Computed values

With LDA, we obtain for Pb substituting for Ga in barium strontium gallium oxide BaSrGa4O8 (space group Imm2) (substitution level 1/8) a calculated widest gap near the Fermi level of 1.821 eV and a calculated gap between filled and empty levels of 0.000 eV.
With r2SCAN, we obtain for Sr2SbBr (space group R-3m) a calculated widest gap near the Fermi level of 1.394 eV and a calculated gap between filled and empty levels of 1.394 eV.
With BEEF-vdW, we obtain for LN-type ZnSnO3 a calculated widest gap near the Fermi level of 1.487 eV and a calculated gap between filled and empty levels of 1.487 eV. When ZnSnO3 (R3c) is measured, the band gap is 3.4 eV.
With LDA, we obtain for Cd substituting for Al (site 3 of 3) in silver indium aluminum selenide Ag3InAl2Se6 (space group I-4) (substitution level 1/4) a calculated widest gap near the Fermi level of 0.398 eV and a calculated gap between filled and empty levels of 0.000 eV.